A neutral cadmium vacancy in wurtzite CdSe [P6_3mc, no. 186] (36-atom cell, Cd-rich) was studied in MACE-MPA-0 (machine-learned potential), where its formation energy equals 1.96 eV.
Within PET-MAD-S 1.6 (machine-learned potential), a neutral tantalum vacancy (site 1 of 2) in Ta3WN4 [P-6m2, no. 187] (32-atom cell, from the pure elements) is found to have a formation energy of 0.68 eV.